{"compound": "low-cristobalite SiO2 (101) facet terminated by single silanols at 4.9/nm²", "system": "C atom (in C6H18N3Si; bonded to 3 H and N; one of 6 alike) of the adsorbed product of the step O-H* + SiH(NMe2)3 → O-Si(NMe2)3* + H2, coverage 0.61 × 10¹⁴ cm⁻²", "method": "r²SCAN ΔSCF on r²SCAN+rVV10 geometries", "remark": "its lab check passed, but had no case like this; the product may have lower forms", "core-level C 1s binding energy (from the vacuum level of the adsorbate-free surface, calibrated to one measured line) [eV]": 291.18}